Relaxed structures from a DFT study of a C vacancy near the interface of SiO2 on the polar faces of 4H-SiC (model 3)

They can include metastable forms and reference structures, such as a clean host or a free molecule. Learned potentials proposed many of the starting structures, and made any amorphous part.

A periodic cell (C181H16O124Si238), relaxed in HSE06:
559
Lattice="10.6704 11.089 0 -11.524 11.089 0 -0.2774 0.1456 26.3739" pbc="T T T"
C 4.124 4.501 0.608
C 3.278 7.493 0.597
C 3.691 15.581 0.619
C 2.853 18.569 0.595
C 0.044 0.06 0.75
C -0.961 3.023 0.739
C -5.586 9.644 0.694
C 5.512 9.656 0.681
C -3.489 11.877 0.688
C 7.613 11.888 0.668
C -6.492 12.619 0.712
C 4.605 12.619 0.713
C -1.39 14.1 0.743
C -4.383 14.856 0.68
C 6.706 14.856 0.692
C 1.961 2.189 0.756
C 1.158 5.228 0.757
C -1.797 5.975 0.802
C -4.783 6.71 0.778
C 6.318 6.716 0.758
C 0.337 8.176 0.807
C -2.58 8.982 0.827
C 8.52 8.981 0.812
C -8.681 10.416 0.836
C 2.413 10.415 0.843
C -0.387 11.144 0.765
C 1.533 13.271 0.766
C 0.732 16.307 0.756
C -2.219 17.055 0.792
C -0.086 19.263 0.795
Si -7.807 13.848 1.245
Si -1.319 1.273 1.278
Si -2.247 4.249 1.33
Si 2.87 5.747 1.272
Si -6.084 7.94 1.315
Si 5.018 7.949 1.3
Si -6.907 10.888 1.291
Si 4.189 10.89 1.29
Si -1.749 12.353 1.291
Si -4.783 13.12 1.318
Si 6.314 13.12 1.318
Si 3.288 13.84 1.254
Si -2.67 15.332 1.327
Si -5.671 16.076 1.302
Si 5.419 16.072 1.317
Si 2.441 16.828 1.277
Si -3.486 18.294 1.343
Si 0.733 3.506 1.351
Si -0.101 6.461 1.383
Si -3.066 7.208 1.361
Si 2.032 8.663 1.386
Si -0.863 9.448 1.425
Si -3.918 10.183 1.381
Si 7.184 10.191 1.358
Si 0.303 14.585 1.353
Si -0.525 17.545 1.371
Si 1.609 19.75 1.375
Si -1.287 20.539 1.405
Si -9.893 11.639 1.626
Si 1.2 11.633 1.638
C 0.755 3.508 3.242
C -2.238 4.243 3.223
C 2.891 5.738 3.182
C -3.077 7.219 3.243
C -6.085 7.944 3.209
C 5.019 7.947 3.194
C 7.178 10.173 3.226
C -6.924 10.893 3.205
C 4.173 10.892 3.201
C -1.79 12.364 3.213
C 9.312 12.374 3.2
C -4.792 13.114 3.205
C 6.306 13.114 3.204
C -7.798 13.859 3.173
C 3.298 13.851 3.176
C 0.325 14.585 3.242
C -2.663 15.326 3.219
C -5.659 16.073 3.191
C 5.434 16.071 3.204
C 2.462 16.82 3.186
C -3.495 18.305 3.221
C -0.092 6.464 3.265
C 2.046 8.667 3.269
C -0.913 9.427 3.301
C -3.926 10.164 3.251
C -0.516 17.548 3.252
C 1.621 19.759 3.262
C -1.336 20.521 3.28
C -9.902 11.64 3.416
C 1.191 11.629 3.427
Si 2.467 4.014 3.84
Si -3.519 5.478 3.844
Si 4.591 6.22 3.825
Si 6.743 8.44 3.824
Si 5.881 11.39 3.842
Si -3.08 13.599 3.842
Si 8.018 13.603 3.838
Si -6.082 14.349 3.821
Si 5.013 14.346 3.824
Si 2.035 15.092 3.836
Si -3.941 16.567 3.832
Si 4.159 17.307 3.839
Si 0.319 1.802 3.91
Si -0.528 4.741 3.87
Si 1.618 6.948 3.882
Si -1.367 7.698 3.892
Si -4.371 8.434 3.857
Si -7.35 9.175 3.866
Si 3.749 9.173 3.859
Si -2.212 10.652 3.885
Si 8.892 10.661 3.863
Si -5.218 11.39 3.853
Si -8.173 12.147 3.892
Si 2.921 12.138 3.893
Si -0.111 12.88 3.919
Si -0.953 15.826 3.864
Si 1.191 18.037 3.872
Si -1.786 18.789 3.87
Si 0.35 20.981 3.944
Si 0.777 9.882 3.965
C 2.474 4.021 5.75
C -3.518 5.478 5.738
C 4.599 6.224 5.718
C -4.373 8.43 5.748
C 6.757 8.44 5.7
C 3.751 9.175 5.749
C -5.217 11.386 5.745
C 5.881 11.386 5.733
C -3.081 13.6 5.739
C 8.015 13.606 5.734
C -6.076 14.349 5.719
C 5.017 14.347 5.721
C 2.039 15.091 5.737
C -3.938 16.567 5.726
C 4.163 17.309 5.733
C 0.332 1.802 5.789
C -0.521 4.745 5.762
C 1.619 6.954 5.776
C -1.373 7.695 5.78
C -7.352 9.182 5.76
C -10.324 9.911 5.815
C 0.778 9.89 5.843
C -2.22 10.644 5.775
C 8.887 10.659 5.751
C -8.187 12.149 5.779
C 2.906 12.135 5.775
C -0.099 12.87 5.799
C -0.944 15.828 5.756
C 1.194 18.045 5.762
C -1.784 18.79 5.756
Si 5.056 7.949 6.315
Si 7.177 10.157 6.344
Si 6.301 13.113 6.344
Si -5.652 16.076 6.34
Si -3.495 18.296 6.341
Si -1.372 1.295 6.378
Si 0.768 3.528 6.394
Si -2.23 4.247 6.359
Si 2.905 5.746 6.397
Si -0.09 6.468 6.4
Si -3.087 7.202 6.373
Si -6.081 7.941 6.374
Si 2.068 8.656 6.437
Si -0.945 9.41 6.426
Si -3.936 10.149 6.376
Si -6.92 10.903 6.388
Si 4.177 10.895 6.375
Si 1.195 11.633 6.42
Si -9.904 11.653 6.406
Si -1.806 12.37 6.391
Si -4.796 13.114 6.351
Si -7.775 13.88 6.381
Si 3.317 13.863 6.37
Si 0.337 14.599 6.39
Si -2.654 15.332 6.353
Si 5.44 16.074 6.351
Si 2.465 16.811 6.376
Si -0.51 17.555 6.382
Si 1.622 19.764 6.409
Si -1.367 20.511 6.4
C -2.227 4.251 8.239
C 5.113 7.964 8.159
C 7.19 10.158 8.226
C -4.803 13.11 8.233
C 6.293 13.109 8.225
C 3.305 13.857 8.25
C -2.648 15.334 8.233
C -5.658 16.078 8.224
C 5.433 16.074 8.235
C -3.472 18.295 8.219
C -1.368 1.294 8.251
C 0.773 3.536 8.283
C 2.91 5.773 8.308
C -0.088 6.477 8.289
C -3.087 7.203 8.255
C -6.089 7.938 8.261
C 2.083 8.646 8.348
C -9.057 8.681 8.296
C -0.939 9.409 8.315
C -3.939 10.14 8.262
C -6.933 10.905 8.269
C 4.164 10.889 8.252
C 1.19 11.623 8.318
C -9.912 11.658 8.299
C -1.805 12.362 8.264
C -7.787 13.888 8.267
C 0.339 14.593 8.278
C 2.459 16.812 8.265
C -0.502 17.562 8.27
C -1.364 20.516 8.289
Si 5.483 9.682 8.826
Si 7.594 11.883 8.843
Si -4.369 14.846 8.827
Si 6.726 14.842 8.831
Si -5.169 17.801 8.81
Si -0.101 0.066 8.922
Si 2.043 2.299 8.927
Si -0.944 3.015 8.875
Si 4.148 4.526 8.913
Si 1.194 5.265 8.933
Si -1.803 5.979 8.884
Si -4.795 6.713 8.867
Si 3.497 7.489 8.949
Si -2.653 8.912 8.927
Si -5.656 9.664 8.886
Si -8.639 10.41 8.916
Si 2.471 10.369 8.943
Si -0.533 11.136 8.94
Si -3.518 11.871 8.864
Si -6.525 12.643 8.878
Si 4.574 12.619 8.863
Si 1.616 13.355 8.925
Si -1.377 14.086 8.873
Si 3.722 15.573 8.886
Si 0.759 16.321 8.91
Si -2.207 17.065 8.862
Si 2.878 18.528 8.92
Si -0.091 19.285 8.936
Si -3.064 20.01 8.893
Si 0.348 8.184 8.966
C -4.807 6.714 10.742
C 5.449 9.661 10.704
C -3.538 11.862 10.734
C 7.566 11.857 10.71
C 4.542 12.598 10.744
C -1.389 14.074 10.749
C 6.711 14.833 10.693
C -4.386 14.853 10.688
C -2.204 17.068 10.743
C -5.186 17.798 10.68
C -0.122 0.069 10.83
C 2.029 2.306 10.835
C -0.968 2.99 10.752
C 4.077 4.612 10.812
C 1.114 5.244 10.828
C -1.826 5.972 10.767
C -2.671 8.902 10.838
C -5.678 9.663 10.769
C 2.456 10.272 10.84
C -8.655 10.414 10.809
C -0.557 11.138 10.848
C -6.558 12.667 10.761
C 1.611 13.332 10.832
C 3.7 15.564 10.777
C 0.743 16.314 10.807
C 2.856 18.519 10.827
C -3.067 19.995 10.802
C 0.274 8.184 10.879
C -0.095 19.295 10.853
Si 4.97 7.901 11.143
Si -2.245 4.236 11.309
Si 7.149 10.134 11.343
Si -4.82 13.123 11.277
Si 6.272 13.095 11.262
Si -2.658 15.338 11.293
Si -5.675 16.102 11.286
Si 5.425 16.068 11.297
Si 0.711 3.514 11.424
Si -3.109 7.155 11.436
Si -6.096 7.924 11.385
Si -3.967 10.143 11.385
Si -6.947 10.916 11.391
Si 4.157 10.853 11.373
Si -9.93 11.657 11.435
Si -1.872 12.378 11.428
Si 9.222 12.378 11.411
Si 0.302 14.584 11.406
Si -3.5 18.248 11.392
Si -0.155 6.464 11.476
Si -9.059 8.699 11.484
Si -0.983 9.432 11.526
Si 1.172 11.584 11.45
Si 3.319 13.848 11.464
Si -7.8 13.932 11.487
Si 2.433 16.785 11.47
Si -0.519 17.561 11.451
Si -1.381 20.526 11.493
Si 2.703 5.826 11.611
Si 1.964 8.517 11.617
C -2.215 4.249 13.133
C 4.916 7.857 13.094
C -4.83 13.093 13.084
C 6.261 13.077 13.07
C -2.637 15.35 13.113
C -5.694 16.085 13.097
C 5.402 16.072 13.11
C 7.107 10.1 13.21
C 0.674 3.512 13.305
C -6.094 7.884 13.257
C -3.985 10.115 13.258
C -6.93 10.895 13.274
C 4.164 10.867 13.253
C -9.942 11.681 13.316
C 1.155 11.665 13.327
C 9.15 12.38 13.332
C 0.263 14.606 13.283
C -3.529 18.196 13.304
C -0.107 6.485 13.395
C -3.105 7.103 13.359
C -9.035 8.725 13.417
C -1.936 12.395 13.353
C 3.347 13.86 13.443
C 2.417 16.765 13.427
C -0.511 17.58 13.37
C -1.391 20.547 13.45
C 2.797 5.657 13.536
C 2.01 8.716 13.515
C -0.98 9.461 13.485
C -7.757 13.885 13.464
Si 6.67 8.336 13.72
Si 5.869 11.409 13.739
Si 0.201 1.784 13.833
Si 4.585 6.133 13.825
Si -4.384 8.355 13.835
Si -5.222 11.432 13.769
Si -0.207 12.886 13.836
Si 7.824 13.733 13.84
Si -3.264 13.755 13.844
Si -4.014 16.363 13.846
Si -0.615 4.757 13.903
Si -3.592 5.257 13.87
Si 3.805 9.142 13.915
Si -8.19 12.12 13.918
Si 2.911 12.098 13.909
Si -5.896 14.402 13.874
Si 5.196 14.381 13.868
Si -1.031 15.853 13.874
Si 4.184 17.228 13.854
Si -1.426 7.683 14.019
Si -7.263 9.167 13.953
Si 8.745 10.646 13.96
Si -2.351 10.666 13.994
Si 1.944 15.002 14.028
Si 1.202 18.089 14.026
Si -1.848 18.775 13.979
Si 2.344 3.895 14.083
Si 1.584 6.988 14.11
Si -10.313 9.992 14.051
Si 0.757 10.002 14.104
C -4.382 14.838 15.08
C 6.704 14.804 15.085
O 6.625 8.217 15.343
O 0.032 1.829 15.442
O 4.857 5.965 15.433
O 6.002 11.628 15.353
O -5.09 11.66 15.383
O -0.345 12.963 15.448
O -0.883 4.851 15.54
H -1.452 7.655 15.501
O -4.413 8.255 15.458
O 4.195 9.09 15.538
O -8.144 11.936 15.541
O 2.974 11.905 15.53
O -1.337 15.927 15.505
O 4.413 17.023 15.463
H -1.888 18.742 15.46
O -6.888 9.146 15.583
O -2.665 10.677 15.627
O 8.431 10.652 15.592
O 1.987 3.585 15.703
O 1.63 7.18 15.746
O -10.106 10.227 15.697
O 0.945 10.278 15.745
O 1.607 14.735 15.66
O 1.329 18.293 15.663
H -4.377 14.838 16.164
H 6.704 14.792 16.169
Si 5.527 8.709 16.42
Si -4.008 11.102 16.446
Si 7.087 11.075 16.411
Si 0.938 2.599 16.526
Si -5.569 8.744 16.479
Si 0.573 13.753 16.508
Si -9.161 11.24 16.587
Si 1.94 11.27 16.598
Si 4.712 6.037 17.03
Si -0.598 4.858 17.131
Si -1.03 15.985 17.089
Si 4.267 17.131 17.059
O 6.29 9.901 17.207
Si 1.421 17.853 17.218
Si 1.833 6.715 17.279
O -4.824 9.951 17.264
O -9.892 12.49 17.338
O 1.277 12.568 17.332
O 7.45 12.248 17.439
O -0.092 3.367 17.509
O 3.182 5.873 17.451
O -5.905 7.529 17.488
O 5.227 7.515 17.464
O -3.617 12.276 17.463
O -0.44 14.534 17.496
O 0.142 16.975 17.483
O 2.732 16.965 17.473
O 0.624 5.756 17.61
O -8.397 10.529 17.806
O 2.692 10.538 17.812
O -6.026 15.929 17.754
O 5.064 15.947 17.79
O -1.778 5.509 18.035
O -2.212 16.594 18.019
O 1.39 18.936 18.418
O 1.822 7.81 18.465
Si 7.159 12.725 18.932
Si -3.921 12.751 18.953
O 6.601 14.24 18.973
O -4.494 14.259 18.981
Si -5.806 15.183 19.168
Si 5.303 15.18 19.189
O -0.594 7.658 19.438
Si -8.527 10.536 19.419
Si 2.577 10.532 19.425
Si -1.905 17.364 19.441
O -1.017 18.737 19.433
Si -1.481 6.286 19.454
O -7.059 14.257 19.606
O 4.044 14.263 19.63
Si 0.903 8.218 19.746
O -4.99 11.768 19.681
O 6.083 11.755 19.67
O 8.556 12.641 19.746
Si 0.483 19.305 19.722
O -9.943 9.826 19.838
O 1.159 9.826 19.843
O -2.532 12.7 19.782
O -7.273 9.628 19.915
O 3.831 9.616 19.91
O -2.932 6.718 19.991
O -3.352 17.778 20.007
O -8.471 12.034 20.051
O 2.64 12.027 20.063
O -5.084 5.206 20.321
O -5.545 16.307 20.293
O -1.117 16.263 20.348
O -0.715 5.199 20.393
O -5.242 7.862 20.498
O 5.867 7.858 20.524
Si -7.682 13.274 20.744
Si -4.328 6.56 20.77
Si 3.421 13.27 20.759
Si -4.758 17.63 20.776
Si -6.328 8.939 21.03
Si 4.769 8.933 21.035
O 1.334 7.639 21.206
O 0.936 18.713 21.173
Si -5.247 11.692 21.29
Si 5.848 11.684 21.283
Si 8.637 12.725 21.351
Si -2.478 12.788 21.389
O -5.513 10.16 21.736
O 5.578 10.157 21.74
O -6.505 12.629 21.653
O 4.603 12.631 21.665
O -8.593 14.158 21.737
O -1.625 3.12 21.773
Si -0.746 4.461 21.826
O 2.5 14.141 21.753
O -2.112 14.285 21.823
Si -1.168 15.588 21.812
O -7.288 8.139 22.043
O 3.798 8.147 22.047
O 9.688 11.681 21.98
O -1.407 11.766 22.021
O -3.929 12.334 21.975
O 7.18 12.312 21.952
O 2.787 5.717 22.102
O 2.37 16.789 22.095
O -3.982 6.398 22.345
Si 2.46 7.291 22.316
Si 2.047 18.366 22.3
O 0.703 4.149 22.438
O 0.27 15.234 22.425
O -4.425 17.42 22.35
Si 2.303 4.264 22.619
Si 1.869 15.344 22.621
O -1.503 5.442 22.836
O -1.874 16.662 22.77
O 8.808 9.58 23.273
O -2.353 9.668 23.286
Si -2.867 6.003 23.433
Si 9.516 11.028 23.44
Si -3.279 17.051 23.417
Si -1.598 11.088 23.467
O 2.021 7.614 23.877
O 1.613 18.676 23.868
O -11.213 11.061 24.117
O -0.128 11.056 24.133
O 2.724 4.192 24.198
O 2.266 15.277 24.206
O -2.382 7.295 24.253
O -2.924 18.326 24.321
Si -3.01 8.742 24.436
O 8.583 11.865 24.446
Si -3.452 19.816 24.432
O -3.443 5.014 24.542
O 6.464 8.685 24.519
O -2.498 11.949 24.486
O -3.723 15.932 24.466
O -4.612 8.596 24.562
O 4.817 15.133 24.644
O -6.232 15.257 24.615
O -7.105 9.079 24.7
O 3.968 9.123 24.698
O -5.114 11.07 24.684
O 5.924 11.162 24.691
O -4.448 13.488 24.688
O 6.81 13.567 24.666
O 4.073 6.417 24.769
O 3.663 17.463 24.772
Si 3.919 4.834 25.111
Si -7.907 7.707 25.059
Si 3.174 7.746 25.063
Si 3.478 15.883 25.122
Si -5.689 9.649 25.217
Si 5.383 9.712 25.2
Si -3.937 12.073 25.212
Si 7.17 12.101 25.189
Si -4.765 14.956 25.2
Si 6.315 14.974 25.218
Si -10.694 11.498 25.572
Si 0.397 11.489 25.586
O 1.37 1.978 25.73
O 0.944 13.056 25.741
O -2.527 9.41 25.818
O 8.577 9.395 25.804
O -9.346 10.566 25.802
O 1.742 10.554 25.811
H -1.2 3.197 26.016
H 0.822 5.366 26.033
H 6.056 6.864 26.038
H -6.762 12.748 25.988
H 4.33 12.751 25.989
H -1.629 14.265 26.02
H 0.403 16.439 26.032
H -2.042 6.143 26.086
H -5.039 6.855 26.058
H 0.056 8.334 26.085
H -2.462 17.212 26.077
H -0.362 19.419 26.072
